rev-vdW-DF2//r2SCAN+rVV10 run on clean GaN (10-10) facet, reaction SiH2Cl2(g) → SiH2Cl* + Cl* (dissociative adsorption; SiH2Cl goes to the Ga atom and Cl to the N atom) at two top atoms that face each other across a trough (bare Ga and bare N), periodic surface cell, 1.32 nm² (remark: r2SCAN+rVV10 missed its lab check on barriers; a lower path may exist) finished: E_a (relative to the adsorbed state) = 2.49 eV, transition-state energy relative to the separated reactants = 1.89 eV, reverse activation barrier E_a(rev) = 0.80 eV, effective energy barrier (largest climb from any state to any later state on the path) = 2.49 eV
HSE06 on r2SCAN geometries run on amorphous ternary oxide containing gallium and zinc in a mole ratio of 5 to 1, Ga atom (neighbours O at 1.84, 1.89, 1.92, 2.06 and 2.09 Å; nearest metal Ga at 2.88 Å; 2.98 Å from the defect) at an O vacancy (charge +1; the missing O was bonded to 4 Ga; nearest metals Ga at 1.8 Å, Ga at 2.0 Å, Ga at 2.2 Å, Ga at 2.4 Å and Ga at 3.0 Å) (remark: a learned potential made the glass; this form is never the stable one in HSE06) finished: s-orbital spin population in the atom's PAW sphere = 0.006 electrons, p component of the local spin magnetization in the PAW sphere = 0.005 electrons, d spin density integrated over the atom's PAW sphere = 0.001 electrons
DFT-PBEsol run on titanium diffusion in the Ru lattice (remark: the same calculation in r2SCAN missed its lab check) finished: relative energy of substitutional Ti, referenced to the most stable Ti state there = 0.00 eV, energy of the Ti–vacancy pair on the Ru lattice sites above the Ti ground-state configuration there = 2.97 eV
DFT-PBEsol run on Al- and Ta-codoped o-Hf0.5Zr0.5O2 (Pca2₁), Al at 6.25% and Ta at 6.25% of the cation sublattice, (001) epitaxial film, 0% biaxial strain, alloy modeled by one Hf14Zr14Al2Ta2O64 SQS, polarization reversal of 32 formula units along the lowest path found without constraints (remark: not checked against measurements) finished: barrier height for polarization switching = 33.3 meV per formula unit
rev-vdW-DF2 run on reaction Ni(iPr-amd)2* → Ni(iPr-amd)* + iPr-amd* on Al/Ni-terminated NiAl(110) precovered with 3.0 C2H5 per nm², 1.64 nm² cell, iPr-amd: N,N'-diisopropylacetamidinate (remark: this method missed its lab check on clean surfaces' barriers; the surface itself rearranges; DFT didn't follow the whole path) finished: activation energy from the adsorbed reactant = 0.42 eV
r2SCAN-D4//ωB97X-D3(BJ) run on gas-phase abstraction Ti(CH3CH(CH3)O)4 + H → Ti(CH3CH(CH3)O)3(CH3C(CH3)O) + H2 (remark: the same calculation in ωB97M-V missed its lab check on transition metals' reaction enthalpies) finished: heat of reaction ΔH at 298 K = -78.2 kJ mol⁻¹
harmonic transition-state theory on rev-vdW-DF2 run on Si2H6* dissociation to 2 SiH3* on the Si termination of NbSi2(10-12), precovered with 5.2 I per nm², cell cross-section 1.53 nm^2 (remark: this method missed its lab check on clean surfaces' barriers; the layer rearranges into a higher form than its reference, and a lower one may exist; an adsorbed state may be short-lived; no saddle, and the path may rise further) finished: log10 of the backward rate constant in site⁻¹ s⁻¹ at 300 °C and unit coverages = -9.3
rev-vdW-DF2 run on CH3NCH2 adsorbed on C-precovered (11.4 nm⁻²) Al-terminated Al3Ti(110), cell cross-section 1.4 nm^2 (remark: the surface itself rearranges; may include a further rebuilding of the surface) finished: shortest C-Al distance (adsorbate C, surface Al) = 2.02 Å, shortest N-Al distance (adsorbate N, surface Al) = 1.90 Å, shortest N-Ti distance (adsorbate N, surface Ti) = 2.30 Å, max. C-H bond length (adsorbate) = 1.11 Å, max. C-N bond length (adsorbate) = 1.50 Å
DFT-r2SCAN run on amorphous In-Ga-Zn oxide (In:Ga:Zn = 1:1:4), O atom (bonded to 1 Ga and 2 Zn; 3.23 Å from the defect) at an O vacancy holding one H (charge -1; as H on metal; the missing O was bonded to 1 Ga and 2 Zn; nearest metals Zn at 1.4 Å, Ga at 1.8 Å, Zn at 2.0 Å, Zn at 3.4 Å and In at 3.6 Å) (remark: not checked against measurements; a learned potential made the glass; it may ionize in a larger cell; metals trap two of the electrons, and in HSE06 such forms are almost never as stable as charge +1; without the cell's charged background, about 0.2 eV higher per unit of positive charge; with the core hole its sign may differ) finished: initial-state ΔBE(O 1s) vs. the O mean in the defect-free film = -0.51 eV, initial-state chemical shift of the O 1s XPS binding energy from the same atom's defect-free value = -0.17 eV
r2SCAN+rVV10 run on bare molybdenum (110) substrate, loss peak (mostly the C-H stretch of CH3 bonded to C; the lower in wavenumber of 2 such) in the infrared difference spectrum (after less before, reacting groups only, field normal to the surface, 20 cm-1 line width) of the step Et* → CH2=CH2* + H* (earlier: Et is adsorbed alone), supercell cross-section 1.1 nm² (remark: such values missed their lab check in r2SCAN+rVV10; the product may have lower forms) finished: harmonic frequency = 2346 cm^-1
r2SCAN ΔSCF run on 4H-silicon carbide, C_{i}-Ga_{Si}, 4H polytype, charge -1, on the Si site with 4 C at 1.88 to 1.89 Å and the C site with 4 Si at 1.88 to 1.90 Å, atom: Ga with 5 C at 1.97 to 2.15 Å, part of the defect (remark: such values missed their lab check, which had only other elements) finished: Ga 2p BE shift referenced to the gallium-on-silicon defect with charge -1 = 0.62 eV, initial-state term of ΔE_B(Ga 2p) (reference: Ga on the Si site, defect charge -1) = 0.65 eV, final-state component of the Ga 2p CLS (vs. Ga_Si with q = -1) = -0.03 eV
HSE06 (relaxed in HSE06) run on V_O in amorphous In-W-Zn-O (In:W:Zn = 3:1:2 at. ratio), E_F at the CBM, referenced to ½O2 (remark: a learned potential made the glass; not checked against measurements; single trapped electrons weren't searched, and may be lower in hybrids; some of its traps are shallow in r2SCAN, and may ionise in a larger cell; at some sites another trap is over 1 eV lower) finished: standard deviation of the defect formation energy across sites (q = 0) = 0.46 eV
DFT-r2SCAN run on H-decorated V_Ga near the Al2SiO5/GaN(0001) interface, 3.5 Å from the Al2SiO5/Ga-face GaN(0001) interface (interface 1), on the GaN side (remark: one site in one model; the defect moves or rebonds away from this site; includes a wider rearrangement of the stack; an unsure charge correction; not checked against measurements) finished: hydrogen binding energy relative to the interstitial 5.1 Å inside GaN, with the Fermi level at the valence band maximum of GaN (positive if bound) = 1.47 eV
DFT (LDA) run on Sr- and O-deficient SrZrO3 perovskite (1 V_Sr and 1 V_O in 8 formula units), lowest-energy ordering sampled, stress-free Pm structure, pseudocubic axes labeled so that a ≤ b ≤ c (remark: not checked against measurements; includes local shifts around the defects) finished: avg. Zr polar shift ∥ a = 0.017 Å, mean polar displacement Δ_Zr along b = 0.040 Å, mean Zr polar displacement ⟨u_c⟩ = 0.000 Å, ionic contribution to the polarization based on formal charges = 7.1 μC/cm2
LDA on PBEsol geometries run on cubic RuAl (ruthenium aluminide) (Pm-3m, no. 221), random distribution of Si on the Al sublattice, Al-site fraction 12%, overall site fraction 6.1/100 finished: DOS at E_F = 0.73 states/(eV atom)
DFT-r2SCAN run on orthorhombic TiSi (titanium monosilicide) (Pnma, no. 62), interstitial osmium diffusion, b < c < a finished: Bader charge on Os at the saddle point = -1.86 e, transition-state osmium magnetic moment = 0 μB, relaxation volume at the saddle point = 24.2 Å³, d_min(Os-Ti) at the TS = 2.11 Å, d_min(Os-Si) at the TS = 2.26 Å
DFT-r2SCAN run on sinoite (disilicon dinitride oxide), Al_{Si}-Al_{Si}, global-minimum configuration found for each charge state (remark: not checked against measurements) finished: trap level E_t − E_v (0/-1) = 0.32 eV, pressure dependence of the (0/-1) level above E_V, d(E_T − E_V)/dP = 9 meV/GPa, pressure derivative of the (0/-1) level depth below the conduction-band minimum = 57 meV/GPa
harmonic transition-state theory on RPBE//rev-vdW-DF2 run on ligand dissociation AlH(acac)* → acac* + AlH* on the (111) facet of Pt, acac: acetylacetonate (remark: a pose with a barely broken bond is lower; DFT didn't follow the whole path) finished: log10 of the rate constant of the forward reaction in s⁻¹ at 200 °C = 0.7, log10 of the rate constant of the forward reaction in s⁻¹ at 300 °C = 3.1, log10 of the rate constant of the forward reaction in s⁻¹ at 400 °C = 4.8
r2SCAN with semicore states run on amorphous ternary oxide containing indium and gallium in a mole ratio of 3 to 1, O atom (bonded to 3 In and 1 Ga at 2.04 to 2.21 Å), defect-free quenched configuration #6 (remark: such values missed their lab check; a learned potential made the glass) finished: NQCC C_Q for ¹⁷O = 1.83 MHz
PBEsol on r2SCAN geometries run on RuSi (Pm-3m), Re migration by the vacancy mechanism, on Si's site, paired with a vacancy of Si, rich limits set by the pure elements or spontaneous vacancies, ignoring other compounds (remark: the same calculation in r2SCAN missed its lab check; may not be converged with the cell's size; diffusion in real samples may be far faster) finished: Q with thermal equilibrium vacancies (Ru-rich limit) = 1.93 eV, Q with thermal equilibrium vacancies (Si-rich limit) = 2.85 eV
rev-vdW-DF2 run on Al(Me-amd)(C2H5)2 adsorbed on Al-terminated Ni2Al3(10-11), Me-amd: N,N'-dimethylacetamidinate finished: shortest N-Al distance (adsorbate N, surface Al) = 2.01 Å, shortest C-Al distance (adsorbate C, surface Al) = 2.05 Å, max. Al-C bond length (adsorbate) = 2.48 Å, r_max(C–C), adsorbate-internal bonds = 1.54 Å, Al–N bond length in the adsorbate = 1.98 Å, max. C-N bond length (adsorbate) = 1.56 Å
r2SCAN+rVV10 run on monoclinic BiSbTe3 (P2/m, no. 10), C_{Te} defect, ordered alloy, lattice site 1a, coordination shell Sb ×4, Bi ×2 at avg. 3.21 Å finished: Bader charge on C for defect charge state q = -2 = -1.40 e
DFT-HSE06 run on HfO2 on GaAs(110), As atom (bonded to 3 Ga at 2.42 to 2.46 Å; 0.0 Å from the defect's centre; 0.7 Å into the GaAs from the interface) at an As dangling bond (backed by three Ga) (charge -1; 0.7 Å into the GaAs from the interface) in a stack (remark: one small model of the interface) finished: ground-state IAO charge of As = -0.27 e
RPBE at r2SCAN's lattice run on HfZrO4 (HZO) (Pc, no. 7), V_{O}-Si_{Hf}, polar orthorhombic phase, Hf and Zr in alternate (001) planes, charge +2, at a 3-fold site of O, C1 symmetry, local vibrational mode: the 2nd highest of 2 (remark: its lab check passed, but had no case like this; may lie within the host's longitudinal optical band) finished: harmonic vibrational frequency = 793 cm^-1